Simulation summary

crystal & space group & system & method & remark & result \\
\hline
reaction Ru(C2H5)Cp(CO)2* → Ru(cyclo[CCHCHCHCH])(C2H5)(CO)2* + H* on Ru(0001) precovered with 1.3 (Cp) per nm² & - & 1.59 nm² cell & rev-vdW-DF2 & this method missed its lab check on clean surfaces' barriers & E$_{a}$ from the adsorbed reactant 0.12 eV; TS energy vs. gas-phase reactant -2.62 eV; transition-state energy relative to that on the clean surface, both referenced to the gas phase 0.00 eV \\
V$_{2}$AlC (vanadium aluminium carbide) & P6$_{3}$/mmc & copper diffusion via vacancies, on Al's site, paired with a vacancy of Al & r2SCAN & - & magnetic moment of Cu in the lowest-energy state 0.0 μ_B; relaxation volume in the lowest-energy state -2.1 Å^3; minimum Cu-V distance in the ground state 2.73 Å; minimum Cu-Al distance in the ground state 2.79 Å \\
one Br atom on free-standing monolayer h-BN with a four-atom hole (one N and its three neighbours) whose 6 rim atoms are replaced by O & - & - & HSE06-D3(BJ) on r2SCAN+rVV10 geometries & r2SCAN+rVV10 missed the one such barrier measured; partly strain, at r2SCAN+rVV10's lattice constant & transition-state energy E$_{TS}$ for penetration (isolated-atom reference) 1.53 eV; energy relative to ½ Br2 (at the transition state for passing through) 2.68 eV; energy relative to an adatom on the pristine sheet (at the transition state for passing through) 1.96 eV \\
gaseous ScCl3(PH3) & - & - & PBE0-D3(BJ) & - & dipole moment μ 4.52 D; HOMO level -8.75 eV; computed E$_{gap}$ (HOMO-LUMO) 6.68 eV; E$_{ZPVE}$ 79.9 kJ mol⁻¹; standard-state entropy at 298 K 406 J/(mol K); harmonic frequency of the mode with the highest IR intensity 461 cm⁻¹ \\
Ni$_{2}$LaSi & R$\bar{3}$m & r2SCAN structure & r2SCAN & - & specific Sharvin conductance, (0001) plane 0.367 ×10¹⁵ S/m²; specific Sharvin conductance, (10$\bar{1}$0) plane 0.737 ×10¹⁵ S/m²; specific Sharvin conductance, (11$\bar{2}$0) plane 0.719 ×10¹⁵ S/m²; specific Sharvin conductance, (10$\bar{1}$1) plane 0.736 ×10¹⁵ S/m² \\
(01-12) twin boundary in corundum Al2O3 & - & - & PBEsol & not checked against measurements & ideal work of separation 3.02 J m-2 \\
shorted BaTiO$_{3}$-based FeCAP (P4mm phase, (001) orientation) with Au(001) electrodes & - & 17 cation planes thick, ending in BaO, fcc Au strained to fit the film, abrupt single-domain model & r2SCAN+rVV10 & not checked against measurements & film-center-to-bulk ratio of out-of-plane polarization 82 % \\
HfO$_{2}$($\bar{1}$11) (monoclinic, hydroxylated, 2.3 terminal OH + 2.3 bridging OH + 2.3 H$_{2}$O per nm²) & - & surface O atom (bonded to H and Hf; accepting 2 H bonds from O; 0.3 Å below the surface's top heavy atom; one of 3 alike) & HSE06 ΔSCF on r2SCAN+rVV10 geometries & its lab check passed, but had no case like this & O 1s binding energy (referenced to the vacuum level, calibrated to one measured line) 535.92 eV; O 1s core-level shift with respect to the substrate line 1.20 eV \\
gas-phase dissociative ionization e⁻ + InH(NEt2) → InH + NEt2⁺ (rearranged) + 2 e⁻ & - & - & PBE0-D3(BJ)//ωB97X-D3(BJ) & not checked against measurements & thermochemical threshold at 0 K 6.20 eV \\
Mg+Ta co-substituted AlN in the zinc blende structure (cation site fractions: Mg 33.3%, Ta 16.7%) & - & stress-free, one quasi-random Al24Mg16Ta8N48 cell & r2SCAN & not checked against measurements & a lattice parameter 4.560 Å \\
W (wolfram) & Im$\bar{3}$m & free-standing 1.83 nm thick (111) film, 20 atomic layers, 300 K, current along [1-21] & r2SCAN & not checked against measurements & ballistic electrical conductance per unit transverse length 8.76 G₀/nm; area-specific ballistic conductance G$_{bal}$/A 0.371 ×10¹⁵ S/m²; bulk-normalized ballistic conductance per area 0.448; electrical conductivity normalized to the bulk value for the same constant relaxation time 0.233 \\
water-induced Si–Si bond scission in the Si(OH)$_{3}$-SiH$_{3}$ cluster model of silicon in aqueous solution & - & 1 further explicit water, in pure water, associative path & LC-ωPBE-D3(BJ)/SMD//B3LYP-D4 & this method missed its lab check; the change with temperature is unreliable & log₁₀(k$_{TST}$/s⁻¹) per bond (pure H₂O, 80 °C) -7.4; log₁₀(k$_{TST}$/s⁻¹) per bond (pure H₂O, 160 °C) -4.8 \\
In-Ga-Zn oxide (amorphous, 3:1:2 metal atomic ratio) & - & O atom (bonded to 2 In and 2 Zn at 1.95 to 2.22 Å), defect-free, quenched sample 6 & HSE06 on r2SCAN geometries & such values missed their lab check; a learned potential made the glass; the sign means little, as η is near 1 & oxygen-17 quadrupolar coupling C_Q -1.75 MHz \\
Al$_{7}$ScN$_{8}$ & Cm & point defect $\mathrm{Sn_{Sc}}$, an ordered alloy & r2SCAN & this charge state isn't settled & d$_{min}$(Sn–N), q = +1 2.01 Å; off-center displacement of Sn (charge state +1) 0.03 Å; d$_{min}$(Sn–N), q = 0 2.09 Å; off-center displacement of Sn (charge state 0) 0.15 Å; d$_{min}$(Sn–N), q = -1 2.11 Å; off-center displacement of Sn (charge state -1) 0.13 Å \\
isolated system of one neutral fluorine atom and one neutral silicon atom & - & lowest electronic state found, relative to the separate atoms & scalar-relativistic PBE0 & not checked against measurements & interatomic potential energy U(r) at r = 1.4 Å -5.034 eV \\
low-cristobalite SiO$_{2}$(101) carrying 4.9 single silanol (≡Si–OH) sites per nm² & - & etch step (*O)3TiF + HF(g) + H2O(g) → (*O)2TiF2···*OH + H2O(g) (HF adding across the Ti-O back bond, with H2O as the proton's relay; Ti in place of the reacting Si atom), 1.63 nm² cell & rev-vdW-DF2//r2SCAN+rVV10 & r2SCAN+rVV10 missed its lab check on barriers; a better way to the gas may need less; a lower adsorbed state, with the proton already passed, may exist & overall activation energy (maximum energy rise from any state to any later state, desorption included) 0.89 eV \\
isolated system of one neutral helium atom and one neutral niobium atom & - & lowest electronic state found, the interaction energy over the bare nuclei's repulsion & scalar-relativistic r2SCAN & not checked against measurements & interatomic screening function at 0.3 Å separation 0.189; interatomic screening function at 0.35 Å separation 0.158; interatomic screening function at 0.4 Å separation 0.132; interatomic screening function at 0.45 Å separation 0.109; interatomic screening function at 0.5 Å separation 0.0903; interatomic screening function at 0.6 Å separation 0.0625 \\
the gas-phase dissociative ionization e⁻ + AsMe2(NHMe) → AsMe(NHMe)⁺ + CH3 + 2 e⁻ & - & - & CCSD(T)//ωB97X-D3(BJ) & not checked against measurements & thermochemical threshold at 0 K 9.13 eV \\
ionizing electron–C$_{2}$H$_{5}$Cl collision in the gas phase that yields the CH$_{2}$Cl cation, a neutral CH$_{3}$ fragment and 2 free electrons & - & parent molecule: chloroethane & PBE0-D3(BJ)//ωB97X-D3(BJ) & - & thermochemical threshold at 0 K 12.53 eV \\
β-trisilicon tetranitride & - & $\mathrm{Mg_{Si}}$–$\mathrm{O_{N}}$ center, charge 0, spin 1/2, on the N site with 3 Si at a mean 1.74 Å, about C1 symmetry, nucleus: N with 3 Si at 1.74 to 1.77 Å, 2.85 Å from the atom with the most spin & HSE06 & - & isotropic hyperfine parameter A$_{iso}$ of ¹⁴N 6.45 MHz; nitrogen-14 anisotropic hyperfine parameter (A∥ − a)/2 5.19 MHz; ¹⁴N nuclear quadrupole coupling constant -1.43 MHz; η 0.08; atomic spin population (Voronoi partitioning) 0.090 electrons; integrated s spin density inside the atomic PAW sphere 0.003 electrons \\
Si0.5Ge0.5(100)-(2×1), with one H on each dimer atom & - & surface Si atom (bonded to Si and 2 Ge, and to O of the adsorbate; 0.1 Å below the adsorbate-free surface's top heavy atom) beside reacted CF3COOH (turned into C2H2F3O2 (with H from the slab, on Si)), coverage 0.82 per nm² & r2SCAN ΔSCF on r2SCAN+rVV10 geometries & one random arrangement of the alloy; other products may be lower & Si 2p3/2 core-level binding energy (CLBE, from the surface's pre-adsorption vacuum level, aligned to one measured peak) 104.87 eV; Si 2p3/2 core-level shift with respect to the substrate line 0.92 eV; initial-state component of the Si 2p3/2 binding energy shift with respect to the substrate line 0.60 eV; Si 2p3/2 final-state shift vs. the substrate line 0.32 eV \\
AlMe3 adsorbed on bare Ta(110) & - & coverage 0.81 per nm², intact & rev-vdW-DF2 & the same calculation in r2SCAN+rVV10 missed its lab check; at best metastable, as a reacted form is lower in r2SCAN+rVV10 & binding energy relative to ½ Al2Me6(g) (negative = more stable than the free dimer) -1.29 eV \\
Si–O scission in Si(OH)$_{3}$-OH by HF$_{2}$⁻(aq) & - & 3 further explicit waters, etchant at 1 mol/L, associative path & PBE0-D3(BJ)/SMD//B3LYP-D4 & this method missed its lab check & ΔG‡ at 25 °C (maximum rise in G from the reactants or any prior minimum) 52.2 kJ mol⁻¹; common logarithm of the transition-state theory (TST) rate per bond per second in 1 molar etchant at 25 °C 3.6 \\
amorphous In-Ga-Zn oxide (In:Ga:Zn = 2:2:1) & - & O atom (bonded to 3 In and 1 Ga at 1.97 to 2.37 Å), defect-free, quenched sample 8 & LAK on r2SCAN geometries & such values missed their lab check; a learned potential made the glass & oxygen-17 quadrupolar coupling C_Q -1.14 MHz \\